Simulation summary

Crystal; System; Theory; Remark; Magnetic moment of the Mn solute [μB]
Mn substituting for Cu at the Σ5 (310)[001] symmetric tilt grain boundary in θ-CuAl2; solute coverage 1.1 atoms/nm²; DFT-PBEsol; "may include another fault beside the boundary; the solute's site lies off the boundary plane; the functionals differ on the solute's moment"; 1.67